Simulation summary

HSE run on alpha-quartz SiO2 (P3221), Cd on Si's site, charge +1, spin 3/2, about C1 symmetry, nucleus: Si with 4 O at 1.59 to 1.67 Å, 4.01 Å from the atom with the most spin (remark: a lower, rearranged state exists; the isotropic part lacks core polarization) finished: smallest-magnitude principal value of the ²⁹Si hyperfine tensor = 11.7 MHz, ²⁹Si hyperfine parameter A_2 (principal values ordered by magnitude) = 12.6 MHz, largest-magnitude principal value of the ²⁹Si hyperfine tensor = 13.0 MHz
HSE06 on r2SCAN geometries run on amorphous In-Zn oxide (In:Zn = 5:1), O atom (bonded to 3 In and 1 Zn; 2.65 Å from the defect) at an O vacancy (charge +2; the missing O was bonded to 3 In and 1 Zn; nearest metals In at 2.2 Å, In at 2.3 Å, Zn at 2.7 Å, In at 2.7 Å and In at 3.4 Å) (remark: such values missed their lab check; a learned potential made the glass) finished: electric quadrupole coupling constant C_Q of the O-17 nucleus = 2.03 MHz
ωB97M-V/SMD//B3LYP-D4 run on the aqueous cleavage of the Si-O bond of Si(CH2Cl)(CH3)2-OSiH3 (a cluster model of a silylated oxide or low-k film) by HF2⁻, 3 further explicit waters, etchant at 1 mol/L, associative path (remark: this method missed its lab check) finished: reactant complex (RC) electronic energy relative to infinitely separated reactants = -23.2 kJ/mol, electronic energy of the first transition structure (Si–F formation accompanied by 2 H transfers) measured from the reactants at infinite separation = 17.2 kJ/mol, ΔE_elec of the intermediate (adduct) vs. separated reactants = 9.1 kJ/mol, electronic energy ΔE_el of the second TS (H transfer with rupture of the Si–O bond) referenced to the infinitely separated reactants = 10.6 kJ/mol, electronic energy ΔE of the product complex referenced to the free reactants = -28.1 kJ/mol
DD-PBE0 on HSE06 geometries run on w-aluminum nitride, complex formed by silicon on the aluminum site and germanium on the aluminum site, charge -1, spin 1/2, about Cs symmetry, nucleus: Al with 4 N at 1.87 to 1.90 Å, 5.12 Å from the atom with the most spin, mean of 2 alike (remark: this charge is never the stable one; the isotropic part lacks core polarization) finished: ²⁷Al Fermi contact coupling A_iso = 17.8 MHz, ²⁷Al anisotropic hyperfine constant b (A∥ = a + 2b) = 1.10 MHz
RPBE on r2SCAN geometries run on iridium monosilicide (IrSi) (Pnma, no. 62), Ni solute, rich limits set by the pure elements or spontaneous vacancies, ignoring other compounds (remark: the same calculation in r2SCAN missed its lab check; this route is in doubt) finished: activation energy for Ir-vacancy-mediated diffusion at equilibrium under Ir-rich conditions, referenced to the most stable site = 4.36 eV, equilibrium E_a for Si-vacancy-assisted diffusion from the ground-state site, Ir-rich = 3.36 eV, equilibrium E_a for Ir-vacancy-assisted diffusion from the ground-state site, Si-rich = 3.04 eV, activation energy for Si-vacancy-mediated diffusion at equilibrium under Si-rich conditions, referenced to the most stable site = 7.34 eV
r²SCAN run on amorphous InZnO_x (In/Zn = 1/5), O atom (bonded to 1 In and 4 Zn at 1.93 to 2.33 Å), defect-free, quenched sample 3 (remark: such values missed their lab check; a learned potential made the glass) finished: electric quadrupole coupling constant C_Q of the O-17 nucleus = -1.56 MHz, EFG asymmetry parameter η = 0.64
r2SCAN+rVV10 run on isolated Au_ad on Al(111) (biaxial tension, ε = 1.5%) finished: shortest adatom–Al bond length at the saddle point of the hop with the lowest activation energy = 2.42 angstrom, height h at the TS of the most favorable hop, above the top atom of the clean surface = 1.66 angstrom, Bader charge at the saddle point of the lowest-barrier hop = -1.59 e, Hirshfeld spin moment (absolute value) of the diffusing adatom at the top of the lowest hopping barrier = 0.00 Bohr magnetons
r²SCAN run on baddeleyite (zirconia), complex formed by silicon on the zirconium site and chlorine on the oxygen site, charge -1, at a 3-fold site of O, C1 symmetry, atom: the defect's Si, with 3 O as neighbours finished: on-site force constant along the stiffest axis (all other atoms fixed) = 29.3 eV/Å², on-site force constant along the intermediate principal axis (all other atoms fixed) = 23.5 eV/Å², self-force constant along the softest principal axis with the rest of the lattice frozen = 18.6 eV/Å²
r²SCAN run on beta-gallium oxide, complex formed by the gallium vacancy and calcium on the gallium site, on the Ga site with 4 O neighbours at a mean 1.84 Å and the Ga site with 6 O neighbours at a mean 2.00 Å, net spin 0 μB at charge -2 and 1 μB at charge -3, in a metastable form at charge -2 (remark: one charge is never the lowest (negative U); may be a broken-symmetry spin state; the pair isn't bound at some charges; an unsure charge correction; the carrier's state changes on the way, so the curve is extrapolated; from an extrapolated curve; such barriers missed their lab check, and real ones can be far lower) finished: height of the crossing point above the initial-state minimum in the configuration coordinate diagram, electron capture at q = -2 = 0.46 eV, activation barrier for capture of an electron at charge -2, Marcus model = 0.65 eV
RPBE at r2SCAN's lattice run on alpha-alumina (R-3c, no. 167), phosphorus on the aluminum site, charge -4, C1 symmetry, atom: the defect's P, with 2 O and 2 Al as neighbours finished: highest single-atom vibrational wavenumber with all other atoms frozen = 454 cm-1
r2SCAN+rVV10 run on bilayer of GaSe-type GaInSe2 (Se-In-Ga-Se from the bottom) on GaSe-type GaInSe2 (Se-Ga-In-Se from the bottom) sliding from AbbA BaaB to AbbA CbbC stacking, sites lettered from the bottom, anions in capitals (remark: not checked against measurements) finished: lattice constant (fixed at the monolayer value) = 3.873 angstrom, magnitude of the electrostatic potential step across a lone GaSe-type GaInSe2 layer on this lattice = 0.255 V, interlayer binding energy (in AbbA BaaB stacking) = 15.00 meV/Å²
r2SCAN ΔSCF on r2SCAN+rVV10 geometries run on amorphous InGaZnO4 with 6.9 OH per nm², C atom (in C12H33N4Zr; bonded to 3 H and N; one of 4 alike) of reacted Zr(NEtMe)4 (turned into C12H33N4Zr (with H from the slab, on Ga and O)), coverage 0.43 per nm² (remark: its lab check passed, but had no case like this; one small patch, and a learned potential made the glass; the surface is metastable, as it has a lower form; other products may be lower) finished: binding energy E_b of the carbon 1s level with respect to the vacuum level of the surface without adsorbates (calibrated to one measured line) = 289.92 eV
r2SCAN+rVV10//rev-vdW-DF2 run on Al(C2H5)3I* dissociating to Al(C2H5)3* + I* on Al/Cu-terminated θ-CuAl2(101) (remark: the same calculation in rev-vdW-DF2 missed its lab check; only an estimate, as no saddle converged) finished: activation energy (E_a) relative to the adsorbed reactant state = 0.22 eV
r2SCAN molecular dynamics run on clean MgO(100), recoil ejection of O from the surface, kick 50° from the outward normal at a random open azimuth to the O atom, which has 5 O-Mg bonds to the surface and is outermost, 1.41 nm² cell at 0 K, one trajectory after a recoil of 13.41 eV finished: ΔE_pot(t = 55.8 fs) = 9.59 eV, ΔE_pot(t = 67.3 fs) = 10.14 eV
rev-vdW-DF2 on r2SCAN+rVV10 geometries run on amorphous TiSi2O6 network, one H2O molecule, at one cell's bottleneck, in a ring of 4 Ti, 6 Si and 10 O atoms, centred 2.05 Å from the nearest atom of the undisturbed glass, closest contact H to O 1.82 Å (remark: not checked against measurements; a learned potential made the glass; a lower path may be missing) finished: E_TS − E_gas for permeation (TS: highest point of the easiest path through the glass, gas: free-gas reference state) = 0.25 eV, diffusion activation energy E_D (maximum along the most favourable pathway through the glass, measured from the most stable site) = 1.17 eV
r2SCAN molecular dynamics run on amorphous HfO2 surface with 6.7 nm⁻² OH, modified by OH→Cl replacement at 0.8 nm⁻², recoil ejection of HfCl from the surface, kick along the outward normal to the group HfCl as a whole, which has 6 Hf-O bonds to the surface and whose Hf lies 2.19 Å below the highest atom, 1.19 nm² cell at 0 K, one trajectory after a recoil of 14.72 eV, the departing fragment being the kicked atoms with any ligands that hung on them, less any that have broken away (remark: may be off, as the trajectory didn't conserve energy well; a learned potential made the glass) finished: surface-normal kinetic energy of the escaping fragment at 14.8 fs = 12.71 eV, surface-normal kinetic energy of the escaping fragment at 29.8 fs = 9.94 eV, surface-normal kinetic energy of the escaping fragment at 47.8 fs = 7.54 eV, surface-normal kinetic energy of the escaping fragment at 68.8 fs = 7.20 eV, surface-normal kinetic energy of the escaping fragment at 88.3 fs = 5.21 eV, surface-normal kinetic energy of the escaping fragment at 116.8 fs = 2.77 eV